Calculated properties

BH3 adsorbate on a hydroxylated monoclinic ZrO2(-111) surface with a bridging OH coverage of 4.5 per nm², intact molecule, surface coverage 0.75 nm^-2
functional: HSE06-D3//r²SCAN+rVV10
remark: not checked against measurements; a bond of the surface opens
E_ads (vs. ½ B2H6): -1.24 eV

amorphous In-Ga-Zn oxide (In:Ga:Zn = 1:2:1), Ga atom (neighbours O at 1.84, 1.85 and 1.91 Å; nearest metal Zn at 2.71 Å; 1.87 Å from the defect) with the most spin in its sphere at an O vacancy (charge +1; the missing O was bonded to 2 In and 1 Ga; nearest metals Ga at 1.9 Å, In at 2.2 Å, In at 2.3 Å, Zn at 2.9 Å and In at 3.7 Å)
functional: r2SCAN
remark: a learned potential made the glass; this form is never the stable one in HSE06
local s spin magnetization inside the PAW sphere: 0.084 electrons
p-projected spin density integrated over the atomic PAW sphere: 0.088 electrons
l = 2 spin population in the atom's PAW augmentation sphere: 0.006 electrons